Computed values

At the DFT (r2SCAN) level, TiNbB2 (space group Amm2) shows a bulk modulus K of 244 GPa.
At the r2SCAN+U level, monoclinic HfO2 (space group P21/c) shows a ρ_calc of 10.10 g/cc and a formation energy ΔEcp relative to the most competing phases of -397 meV per atom. Measurements on HfO2 (P21/c) find a density of 10.3 g/cm³ (monoclinic, powder).
According to DFT (r2SCAN), a (10-17)-oriented surface of ZnMnTi2O6 (space group R3) has a surface energy γ of 0.94 J m⁻².
At the DFT (r2SCAN) level, ScZnIn (space group P-62m) shows a ρ_calc of 6.20 g/cc, a formation energy ΔEcp relative to the most competing phases of 68 meV per atom and a total DOS at the Fermi energy of 0.17 per eV per atom.
According to r2SCAN0, monoclinic K3YF6 (remark: without LO-TO splitting) has a highest optical phonon frequency at Γ of 473 cm^-1.
According to G₀W₀@r2SCAN (with r2SCAN's spin-orbit coupling added), cubic BaZrO3 (space group Pm-3m) has a theoretical lowest direct G₀W₀ quasiparticle gap including SOC of 5.42 eV and a theoretical energy difference between the lowest direct and fundamental quasiparticle gaps (G₀W₀ including spin–orbit coupling) of 0.27 eV.
At the r2SCAN+U level, SrCu2O3 (space group Cmmm) shows a bulk modulus K of 108 GPa.
According to DFT (r2SCAN), spinel LiCrGeO4 (space group Imma) (remark: without scattering by spins) has a κL along a at 300 K (BTE, r2SCAN) of 28.54 W/m·K, a κ_lat,b (300 K, BTE, r2SCAN) of 24.55 W/m·K, a κph ∥ c (300 K, BTE, r2SCAN) of 28.02 W/m·K, an isotopically pure average lattice thermal conductivity at 300 K (r2SCAN, BTE) of 27.82 W/m·K and a highest principal lattice thermal conductivity (LTC) at 300 K from an r2SCAN phonon BTE calculation of 28.54 W/m·K.
At the r2SCAN with independent particles and HSE06's gap level, chalcopyrite AgAlTe2 shows a variation of the optical absorption onset with polarisation of 0.18 eV and a high-frequency dielectric constant ε∞ in the independent-particle approximation of 7.29.
At the anisotropic Eliashberg theory in r2SCAN level, TiTa2Mo (space group Immm) shows a Tc within anisotropic Migdal-Eliashberg theory at the r2SCAN level of 4.2 K.
At the DFT (r2SCAN) level, MnCoGa (space group I4mm) shows a formation energy from the elements of -0.25 eV per atom.
At the DFT (r2SCAN) level, Y2B4C (space group Immm) shows a formation energy from the elements of -0.65 eV per atom.
According to r2SCAN+rVV10, a (201)-oriented surface of InAsSe (space group Pnma) (remark: may be polar) has a surface energy γ of 0.61 J m⁻².
At the DFT (PBEsol) level, Ni2TaAl (space group Fm-3m) shows a volume of 13.0 A^3/atom.
At the r2SCAN, from the optical spectrum level, Mn5Ga (space group Cmmm) shows a free-carrier plasma frequency ωp of 3.85 eV.
At the strained cells' levels (r2SCAN, without spin-orbit coupling) level, CuBe2GaTe4 (space group I-4) (temperature: 600, bands: hse06, carriers: holes, doping: 19) shows a deformation potential constant for holes of 1.4 eV.